DFT results

Q: What does r²SCAN give for TiAlCsO₄ in Imm2, no. 44?
A: The density is 3.50 g cm⁻³ and the energy of cohesion is 5.96 eV/atom.

Task: estimate the r²SCAN result for NbCrO₄ in I4₁md, no. 109.
Answer: density 5.32 g cm⁻³, energy relative to the most stable decomposition products 9 meV atom⁻¹ and energy of cohesion 6.25 eV/atom

Q: What does r2SCAN+U give for MoCaF₆ in P4₂/mcm, no. 132?
A: The density is 3.90 g cm⁻³ and the energy relative to the most stable decomposition products is -32 meV atom⁻¹.

Q: What does r2SCAN+rVV10 give for AgLi₂As in Cmcm, no. 63?
A: The density is 4.66 g cm⁻³, the energy relative to the most stable decomposition products is 48 meV atom⁻¹ and the energy of cohesion is 2.87 eV/atom.

Q: What does r²SCAN give for Ti₃AgS₆ in P3̄1c, no. 163?
A: The density is 3.76 g cm⁻³, the energy relative to the most stable decomposition products is 1 meV atom⁻¹, the energy of cohesion is 4.82 eV/atom and the N(E_F) is 0.41 per eV per atom.

Q: What does r2SCAN+rVV10 give for Zn₂Sr₃As₄ in C2/m, no. 12?
A: The density is 5.21 g cm⁻³, the energy relative to the most stable decomposition products is -1 meV atom⁻¹, the energy of cohesion is 3.42 eV/atom and the N(E_F) is 0.10 per eV per atom.

Q: What does PBE give for Li2MnF4 in Pmn21?
A: The density is 2.43 g cm⁻³, the energy relative to the most stable decomposition products is 62 meV atom⁻¹ and the energy of cohesion is 4.30 eV/atom.

Q: What does r²SCAN give for LuAsTe in P4/nmm, no. 129?
A: The density is 8.71 g cm⁻³, the energy relative to the most stable decomposition products is 62 meV atom⁻¹, the energy of cohesion is 4.34 eV/atom and the N(E_F) is 0.32 per eV per atom.

Q: What does r²SCAN give for Nb₃O₆N in Imm2, no. 44?
A: The density is 4.74 g cm⁻³, the energy relative to the most stable decomposition products is 70 meV atom⁻¹ and the energy of cohesion is 6.66 eV/atom.

Q: What does r²SCAN give for Gd₂B₃ in Cmcm, no. 63?
A: The density is 7.88 g cm⁻³, the energy of cohesion is 5.76 eV/atom and the N(E_F) is 0.41 per eV per atom.

Q: What does r²SCAN give for Ti₆Li₂H₇ in Fm3̄m, no. 225?
A: The density is 3.71 g cm⁻³, the energy of cohesion is 3.43 eV/atom and the N(E_F) is 0.587 per eV per atom.

Q: What does r2SCAN+rVV10 give for SnAuLa in F4̄3m, no. 216?
A: The density is 9.06 g cm⁻³, the energy relative to the most stable decomposition products is 18 meV atom⁻¹ and the energy of cohesion is 4.78 eV/atom.

Q: What does r2SCAN+U give for Mn₂OF₂ in C2/c, no. 15?
A: The density is 4.33 g cm⁻³.

Q: What does r²SCAN give for Ti₃Sb₂Te in P6₃/mmc, no. 194?
A: The density is 6.37 g cm⁻³, the energy relative to the most stable decomposition products is 33 meV atom⁻¹, the energy of cohesion is 4.19 eV/atom and the N(E_F) is 0.67 per eV per atom.

Q: What does r²SCAN give for FeZr₆Sb₂ in P6̄2m, no. 189?
A: The density is 7.26 g cm⁻³, the energy relative to the most stable decomposition products is -4 meV atom⁻¹, the energy of cohesion is 5.42 eV/atom and the N(E_F) is 0.64 per eV per atom.

Task: estimate the r²SCAN result for Ba2LaBiO6 in Fm-3m.
Answer: density 6.90 g cm⁻³, energy relative to the most stable decomposition products 29 meV atom⁻¹ and energy of cohesion 5.30 eV/atom